DFT results

Ti3ZnGa2 (P4/mmm, tetragonal) was studied in DFT-r2SCAN, where its E_f equals -0.44 eV per atom.
ThZn3Ga (I4mm, tetragonal) was studied in DFT-r2SCAN, where its unscreened plasma frequency equals 4.62 eV, its rms band velocity at the Fermi level equals 7.06 ×10⁵ m/s, its product of electrical resistivity ρ and carrier mean free path λ equals 17.0 ×10⁻¹⁶ Ω m², its lowest plasma frequency ωp equals 4.41 eV, its max. plasma freq. equals 4.71 eV and its product of resistivity and electron mean free path along the most favourable axis equals 16.9 ×10⁻¹⁶ Ω m².